The initial uptake of bis(cyclopentadienyl)ruthenium after the inhibitor (dimethylamino)trimethylsilane (100 Pa; a full layer wherever it stays) on clean Ru(0001) compared with amorphous SiO2 with an OH density of 4.1 nm⁻² (precursor gas at 10 Pa) was studied in transition-state theory on optB88-vdW//r2SCAN+rVV10 (no better than guessing on published processes) (remark: r2SCAN+rVV10 missed its lab check on sticking probabilities; first steps on ideal surfaces, not a film's selectivity; one patch of a glass that a learned potential made; the slab has a lower form; this approach missed its lab check on selectivity; uptake on Ru(0001) may be too high; uptake on SiO2 may be too high), where its log10 of the uptake rate on Ru(0001) over that on SiO2 (150 °C) equals 38.8 and its log10 of the uptake rate on Ru(0001) over that on SiO2 (250 °C) equals 31.5.